According to HSE06 ΔSCF on r2SCAN+rVV10 geometries, a C atom (in a molecule with no bond to the surface; bonded to 2 H, O and C) of intact adsorbed BuOH on amorphous SiO$_2$ with a surface OH density of 4.1 nm⁻² (coverage = 0.69/nm2) (remark: its lab check passed, but had no case like this; one small patch, and a learned potential made the glass; the surface is metastable, as it has a lower form) has a C 1s core-level binding energy (CLBE, from the surface's pre-adsorption vacuum level, aligned to one measured peak) of 291.98 eV.